| Compound | Space group | Functional | Calculated band gap [eV] |
|---|---|---|---|
| GeBi2In2Te7 | P-3m1 | rVV10 | 0.00 |